DFT results

silicon, substitutional gold impurity neighboring an interstitial oxygen atom, charge +1, Cs symmetry
functional: PBEsol at r²SCAN's lattice
average O–Si bond length (2 bonds of the defect O, 64-site supercell, single k-point): 1.643 Å

4H-silicon carbide (P6₃mc, no. 186), fluorine on the carbon site neighboring an interstitial oxygen atom, 4H polytype, charge +1, Cs symmetry
functional: DFT-r2SCAN
average distance between the defect O atom and 2 neighboring Si atoms: 1.636 Å
average distance between the defect F atom and 2 neighboring Si atoms: 1.747 Å
total spin magnetic moment: 0 μ_B